Calculated properties

Q: What does PBE0@PBE give for an ultrathin sheet of ordered W0.5Mo0.5S2 (in the WMoSe4 lattice)?
A: The VBM depth below vacuum is 6.19 eV.

Q: What does SCAN give for a sheet of CdSiCl6?
A: The VBM depth below vacuum is 7.98 eV.

Task: estimate the DFT-LDA result for an ultrathin sheet of In3GaSe3S (biaxially strained in plane by -1.5%).
Answer: VBM depth below vacuum 6.03 eV

Task: estimate the HSE06@PBE result for an ultrathin sheet of ordered WS1.5Se0.5 (+3% uniaxial strain along the shortest lattice vector, other dimensions fixed) (remark: doubtful).
Answer: VBM depth below vacuum 5.57 eV

Q: What does DFT (PBE) give for an ultrathin sheet of VReS4 (+4.5% uniaxial strain along the shortest lattice vector, other dimensions fixed)?
A: The VBM depth below vacuum is 5.58 eV.

Task: estimate the HSE06@PBE result for an ultrathin sheet of BiSbSe2Te.
Answer: VBM depth below vacuum 5.92 eV

Q: What does DFT (PBE) give for an ultrathin sheet of VS2 (biaxially strained in plane by +1%)?
A: The VBM depth below vacuum is 5.96 eV.

Task: estimate the hybrid DFT (HSE06) result for an ultrathin sheet of SnSSe.
Answer: VBM depth below vacuum 6.75 eV

Task: estimate the DFT (PBE) result for an ultrathin sheet of BiSbSeTe2 (remark: doubtful).
Answer: VBM depth below vacuum 5.20 eV

Q: What does hybrid DFT (HSE06) give for an ultrathin sheet of Sc2Ge2Se5 (biaxially strained in plane by +1%)?
A: The VBM depth below vacuum is 5.90 eV.

Task: estimate the DFT-LDA result for an ultrathin sheet of BiInTe3 (remark: doubtful).
Answer: VBM depth below vacuum 4.76 eV

Q: What does DFT (PBEsol) give for an ultrathin sheet of ordered In0.5Ga0.5Te (remark: doubtful)?
A: The VBM depth below vacuum is 5.35 eV.

Q: What does MS2 give for an ultrathin sheet of MoSSe (remark: doubtful)?
A: The VBM depth below vacuum is 5.44 eV.

Q: What does hybrid DFT (HSE06) give for an ultrathin sheet of ordered Sn0.5Ge0.5Se (remark: doubtful: the k-points may have missed a band edge, or a crossing of bands)?
A: The VBM depth below vacuum is 5.10 eV.

Q: What does r2SCAN+D4 give for an ultrathin sheet of ordered InSe0.5S0.5 (biaxially strained in plane by -1.2%) (remark: doubtful)?
A: The VBM depth below vacuum is 6.57 eV.

Q: What does DFT (r2SCAN) give for an ultrathin sheet of CoCl2 (biaxially strained in plane by +1.2%)?
A: The VBM depth below vacuum is 6.99 eV.

Task: estimate the DFT-LDA result for an ultrathin sheet of SnPtSe4 (biaxially strained in plane by -1%).
Answer: VBM depth below vacuum 5.56 eV

Task: estimate the hybrid DFT (HSE06) result for an ultrathin sheet of SnGeBi4Te8 (uniaxial strain of +1% parallel to the shortest primitive vector).
Answer: VBM depth below vacuum 5.20 eV

Q: What does revPBE give for an ultrathin sheet of ZrNCl (biaxially strained in plane by +2.4%)?
A: The VBM depth below vacuum is 6.53 eV.

Q: What does WC give for a sheet of Pb2SSe (+0.75% biaxial strain in its plane) (remark: doubtful)?
A: The VBM depth below vacuum is 4.49 eV.

Task: estimate the DFT-LDA result for an ultrathin sheet of SnSb2Te4.
Answer: VBM depth below vacuum 5.02 eV

Task: estimate the PBE+D3 result for a sheet of Bi2S3 (+6% uniaxial strain along a shortest lattice vector, other dimensions held).
Answer: VBM depth below vacuum 6.48 eV

Q: What does DFT-LDA give for an ultrathin sheet of MoSeTe (remark: doubtful)?
A: The VBM depth below vacuum is 5.77 eV.

Q: What does DFT (r2SCAN) give for an ultrathin sheet of H2CdO2 (biaxially strained in plane by +1%)?
A: The VBM depth below vacuum is 4.73 eV.